First-principles data

Within r²SCAN, silver phosphate (I-42m, No. 121) is found to have a lowest optical phonon at the zone centre (negative if imaginary) of -33.60 cm⁻¹.
Within r²SCAN, CrNb2CN2 (Immm) (-3% biaxial strain in the (010) plane) is found to have a net magnetic moment of 0.00 μB per atom.